First-principles data

Formula, Space group, Method, Remark, Longitudinal sound speed in the polycrystalline material [km s⁻¹], Transverse acoustic velocity vT in polycrystalline form [km s⁻¹], Debye characteristic temperature from elastic data [K]
Ca2Al3GaTe8, "Pm, #6", DFT-PBEsol, -, 3.270, 1.858, 197.1
CsKPdBr4, "I-4m2, #119", DFT-PBEsol, -, 2.176, 1.218, 120.4
Ir4Cu5Pd, P2/m, DFT-PBEsol, -, 5.053, 2.687, 380.3
Nb6RhPt, "Pm-3, #200", SG4, -, 5.711, 2.955, 384.9
Sr2ScRuO6, "Fm-3m, #225", MACE-MPA-0 (machine-learned potential), not the ground state, 6.899, 3.796, 533.6
TiCo7, "Fm-3m, #225", MACE-MPA-0 (machine-learned potential), -, 5.872, 3.059, 453.5
Ba2SrLaO4, "C2/m, #12", DFT-PBEsol, -, 4.994, 2.769, 348.0
NbV2CN2, "Amm2, #38", DFT-PBEsol, -, 9.341, 5.514, 863.3
Cs3RbNa4Se2Te2, I4mm, DFT-PBEsol, -, 2.783, 1.529, 154.9
La4Zr4Bi3Pb, "I4mm, #107", DFT-PBEsol, -, 3.549, 1.788, 195.5
Mg6Tl2N, "Fm-3m, #225", PET-OMAD-S (machine-learned potential), -, 3.847, 2.059, 255.7
MnCo2In, "Fm-3m, #225", HSEsol, doubtful, 4.819, 2.806, 378.6
V4CN, "C2/m, #12", DFT-PBEsol, -, 8.400, 4.780, 724.3
MgHfPtZn, "F-43m, #216", PET-OMat-S (machine-learned potential), -, 4.066, 2.028, 262.5
Ca3Mg4Ag2La3, "Imm2, #44", DFT-r2SCAN, -, 3.906, 2.184, 234.3
VAg4, "C2/m, #12", DFT-PBEsol, -, 4.265, 2.121, 279.6